DFT results

Task: estimate the LDA result for neutral V_{P} (site 1 of 2) in RbNaMg₂P₂ (P4mm) (24-atom supercell, referenced to the pure elements) (remark: doubtful: it includes the strain energy of another functional's geometry).
Answer: E_form 3.0 eV